crystal; space group; functional; lowest optical phonon frequency at Γ (imaginary shown as negative) [cm-1]; mean high-frequency relative permittivity; long-wavelength index of refraction (isotropic average)
Ba₂CN₂Cl₂; C2/m; N12; 66.37; 3.043; 1.744